First-principles data

monoclinic ZrO2 in P21/c, C on O's site next to Mg on Zr's site, charge -1, spin 1/2, on the O site with 3 Zr at a mean 2.09 Å, about C1 symmetry, nucleus: Zr with 6 O at 2.10 to 2.29 Å and 1 C at 2.38 Å, 2.38 Å from the atom with the most spin by hybrid DFT (HSE06) (remark: this charge is never the stable one) -> f-electron spin density integrated over the atomic PAW sphere 0.001 electrons